Computed values

Crystal & Case & Functional & Remark & Result \\
\hline
a-SiO$_2$ (4.1 OH/nm²) & reaction O-H* + SiH2I2 → O-SiHI2* + H2 at a full inhibitor layer of (dimethylamino)trimethylsilane (bound by SiMe3(NMe2) + H* → SiC3H9* + C2H7N; 2.8 per nm²), supercell area 1.45 nm², p$_{gas}$ = 10 Pa & transition-state theory on optB88-vdW//r2SCAN+rVV10 & not checked against measurements; one patch of a glass that a learned potential made; the slab has a lower form; with estimated vibrations & log10 of the site-normalized net reaction rate in s⁻¹ at 250 °C, with competing channels neglected -18.1; log10 of the site-normalized net reaction rate in s⁻¹ at 400 °C, with competing channels neglected -14.3; log10 of the site-normalized net reaction rate in s⁻¹ at 550 °C, with competing channels neglected -11.9 \\
amorphous HfO2 with 6.7 OH per nm² & reaction MoCp2H2 → MoH(C5H5)2* + H* (MoCp2H2 = bis(cyclopentadienyl)dihydridomolybdenum), 1.19 nm² cell, gas at 10 Pa & transition-state theory on rev-vdW-DF2//r2SCAN+rVV10 & this method missed its lab check on sticking probabilities; from a constrained structure, not a true saddle; one patch of a glass that a learned potential made; the product can fall back, so it assumes a further step that takes 1 s; with estimated vibrations & log10 of the site-normalized net reaction rate in s⁻¹ at 150 °C, with competing channels neglected -19.8; log10 of the site-normalized net reaction rate in s⁻¹ at 250 °C, with competing channels neglected -18.7; log10 of the site-normalized net reaction rate in s⁻¹ at 350 °C, with competing channels neglected -18.0; log10 of the site-normalized net reaction rate in s⁻¹ at 450 °C, with competing channels neglected -17.5 \\
clean Ru(0001) & reaction AlHMe2 → AlHMe* + Me* (AlHMe2 = hydridodimethylaluminium), supercell area 1.01 nm², p$_{gas}$ = 10 Pa & transition-state theory on rev-vdW-DF2//r2SCAN+rVV10 & this method missed its lab check on sticking probabilities; an upper limit; no saddle was found; other bonds change too & log10 of the site-normalized net reaction rate in s⁻¹ at 150 °C, with competing channels neglected 4.5; log10 of the site-normalized net reaction rate in s⁻¹ at 250 °C, with competing channels neglected 4.5; log10 of the site-normalized net reaction rate in s⁻¹ at 350 °C, with competing channels neglected 4.4; log10 of the site-normalized net reaction rate in s⁻¹ at 450 °C, with competing channels neglected 4.4 \\
bare TiN(100) & reaction [C4H9S]* + Ru(acac)2(CO)2 → [C4H9S]Ru(acac)2(CO)* + CO (Ru(acac)2(CO)2 = bis(acetylacetonato)dicarbonylruthenium) at a full inhibitor layer of butanethiol (bound by BuSH → C4H9S* + ½ H2; 5.6 per nm²), 1.78 nm² cell, gas at 10 Pa & transition-state theory on rev-vdW-DF2//r2SCAN+rVV10 & not checked against measurements; from a constrained structure, not a true saddle; the final products' energy is unknown; the reference layer relaxed to a lower form; with estimated vibrations & log10 of the site-normalized net reaction rate in s⁻¹ at 150 °C, with competing channels neglected -84.0; log10 of the site-normalized net reaction rate in s⁻¹ at 250 °C, with competing channels neglected -68.9; log10 of the site-normalized net reaction rate in s⁻¹ at 350 °C, with competing channels neglected -58.7 \\
clean Cu(111) & reaction Ru(tmm)(CO)3 → Ru(tmm)(CO)2* + CO* (Ru(tmm)(CO)3 = tricarbonyl(trimethylenemethane)ruthenium) at a full inhibitor layer of 1-hexene (bound by BuCHCH2 → C6H11* + ½ H2; 2.7 per nm²), supercell area 1.48 nm², p$_{gas}$ = 10 Pa & transition-state theory on rev-vdW-DF2//r2SCAN+rVV10 & not checked against measurements; from a constrained structure, not a true saddle; the inhibitors move aside, over an unknown barrier; the product can fall back, so it assumes a further step that takes 1 s; the top may be a constrained point on the way into the layer; with estimated vibrations & log10 of the site-normalized net reaction rate in s⁻¹ at 150 °C, with competing channels neglected -13.1; log10 of the site-normalized net reaction rate in s⁻¹ at 250 °C, with competing channels neglected -13.1; log10 of the site-normalized net reaction rate in s⁻¹ at 350 °C, with competing channels neglected -13.1 \\
clean W(110) & reaction C2H6Si* → CH3* + CH3Si* at a full inhibitor layer of dichlorodimethylsilane (bound by SiMe2Cl2 → SiC2H6* + 2 Cl*; 2.0 per nm²), surface cell area 1.48 nm² & transition-state theory on rev-vdW-DF2//r2SCAN+rVV10 & r2SCAN+rVV10 missed its lab check on layers' densities and losses; faster ways of decomposing weren't searched; other bonds change too; the product can fall back, so it assumes a further step that takes 1 s; the products may lie far above their lowest places; with estimated vibrations & log10 of the site-normalized net reaction rate in s⁻¹ at 150 °C, with competing channels neglected 1.3; log10 of the site-normalized net reaction rate in s⁻¹ at 250 °C, with competing channels neglected 1.0; log10 of the site-normalized net reaction rate in s⁻¹ at 350 °C, with competing channels neglected 0.8; log10 of the site-normalized net reaction rate in s⁻¹ at 450 °C, with competing channels neglected 0.6 \\